Simulation summary

rigid-ion Morse (force field) gives thortveitite (Sc2Si2O7) in C2/m (+1% uniaxial strain along [001], other dimensions held) a strain energy E$_s$ of 1.004 meV per atom and a tension-positive uniaxial stress of 2.735 GPa.

evGW0@r2SCAN predicts that PbSn$_2$Ca$_3$Te$_6$ in C2/m, No. 12 has a calculated direct band gap of 0.743 eV.

DFT (r2SCAN) gives Ni$_4$CaO$_8$ in R$\bar{3}$m, No. 166 (-0.5% strain applied along the [0001] axis) an average transverse strain of 0.060 %.

DFT (PBEsol) gives SnPb$_3$MgSe$_5$ in R3m, No. 160 (using the MgPb$_3$SnS$_5$ cell parameters) a density of states within about 0.2 eV of the Fermi energy of 0.037 states/eV per atom.

DFT (PBEsol) gives GaBAsSb in Cc an isotropic shear modulus μ (Hill approximation) of 59.74 GPa, a Hill Young's modulus E$_H$ of 145.1 GPa, a Hill-averaged Poisson ratio of 0.215, a Vickers hardness H$_V$ from an empirical formula of 9.020 GPa and a longitudinal sound speed in the polycrystalline material of 5.333 km s⁻¹.

DFT (r2SCAN) gives ZrSiC$_2$ in P6$_3$mc, No. 186 an elastic stiffness constant C$_{13}$ of 120.7 GPa, an elastic stiffness constant C$_{33}$ of 267.9 GPa, an elastic stiffness constant C$_{44}$ of 22.92 GPa, a Hill-averaged Poisson ratio of 0.361, a longitudinal sound speed in the polycrystalline material of 7.233 km s⁻¹ and a transverse acoustic velocity v$_T$ in polycrystalline form of 3.370 km s⁻¹.

DFT-LDA gives Ca2NBr in R-3m a V/N of 19.0 A^3/atom.

LDA (VWN) gives AuSr$_2$Sb in Fm$\bar{3}$m, No. 225 a calculated band gap of 0.55 eV.

PET-OMAD-S+D3(BJ) (machine-learned potential) gives MoRe$_2$S$_5$Se in Cm, No. 8 (remark: without LO-TO splitting) a highest-frequency Γ mode without LO–TO splitting of 425 cm^-1.

DD-r2SCANH predicts that IrCuK$_2$H$_6$ in P$\bar{3}$m1, No. 164 (+1% equibiaxial strain in (0001)) has a calculated direct band gap of 4.526 eV.

r2SCAN+D3(BJ) predicts that La2OS2 in Ibam (remark: doubtful: it includes the strain energy of another functional's geometry) has a formation energy from the elements of -3.05 eV per atom.

DFT (r2SCAN) gives V$_2$TaC in Cmcm, No. 63 (remark: without LO-TO splitting) a highest-frequency Γ mode without LO–TO splitting of 575 cm^-1.

vdW-DF2 predicts that Sn$_3$Si$_5$GeC$_3$ in Cm, No. 8 (-3% equibiaxial strain in (001)) has a V/N of 18.8 A^3/atom.

DFT (PBEsol) predicts that Hf4CoSi in I422 has a calculated band gap of 0.00 eV.

DFT (PBEsol) predicts that Pb2ScNbO6 in R-3 has a V/N of 13.2 A^3/atom.

rev-vdW-DF2 predicts that PdNb$_2$Zr$_2$ in I4/mmm, No. 139 has a density of states within about 0.2 eV of the Fermi energy of 0.922 states/eV per atom.

DFT-LDA gives RhCdTlCl$_6$ in P312, No. 149 (+1% equibiaxial strain in (10$\bar{1}$0)) a calculated band gap of 1.51 eV.

DFT (r2SCAN) predicts that K2RbSc3S6 in Cm, No. 8 has a low-frequency dielectric constant of 13.1.

WC predicts that Na$_2$H$_2$S in C2/c, No. 15 has a formation energy from the elements of -0.62 eV per atom.

r2SCAN+D3(BJ)-ATM gives MgCaO$_2$ in Pmmn, No. 59 a softest optical mode frequency at q = 0 (negative if unstable) of 116.3 cm^-1, an average electronic part of the relative permittivity of 3.370 and a long-wavelength index of refraction (isotropic average) of 1.836.

rVV10 predicts that ZnPS$_3$ in C2/m, No. 12 has a calculated direct band gap of 2.151 eV.

DFT (PBEsol) predicts that SrRh2Zn in R-3m has an elastic stiffness constant C$_{13}$ of 16.02 GPa, an elastic stiffness constant C$_{33}$ of 116.1 GPa, an elastic stiffness constant C$_{44}$ of 9.39 GPa, a ħω_p (directional average) of 2.424 eV, an ab-plane unscreened plasma frequency of 2.851 eV and an unscreened plasma frequency along c of 1.171 eV.

PET-OMat-S (machine-learned potential) predicts that Hf$_3$As$_4$ in I$\bar{4}$3d, No. 220 has a formation energy from the elements of -0.76 eV per atom.

DFT (PBEsol) predicts that Au$_3$Rb$_2$CsAs$_2$ in R$\bar{3}$m, No. 166 has a CBM effective mass of 0.27 m₀.

DFT (r2SCAN) gives Sr$_4$GeS$_5$ in I4, No. 79 (2 GPa) a V/N of 25.6 A^3/atom.

hybrid DFT (HSE06) gives InB$_3$PSb$_3$ in Pmm2, No. 25 a formation energy from the elements of 0.24 eV per atom.

rVV10 gives Al$_3$Rh in Pm$\bar{3}$n, No. 223 a density of states within about 0.2 eV of the Fermi energy of 0.187 states/eV per atom.

MACE-MPA-0 (machine-learned potential) predicts that Sc2O in P63mc has a formation energy from the elements of -2.04 eV per atom.

rev-vdW-DF2 gives Zr$_4$Sn$_3$HfN$_2$ in Fmmm, No. 69 (using the HfTi$_3$Zr$_4$N$_2$ cell parameters) (remark: doubtful) a density of states within about 0.2 eV of the Fermi energy of 0.509 states/eV per atom.

hybrid DFT (HSE06) gives SnSrSeTe in Pmm2, No. 25 a V/N of 33.6 A^3/atom.

TPSSh gives InAuHf in F$\bar{4}$3m, No. 216 a calculated direct band gap of 1.085 eV.

SevenNet-l3i5+D3(BJ) (machine-learned potential) gives C$_2$BrNO in P$\bar{1}$, No. 2 (3 GPa) (remark: without LO-TO splitting) a highest-frequency Γ mode without LO–TO splitting of 2260 cm^-1.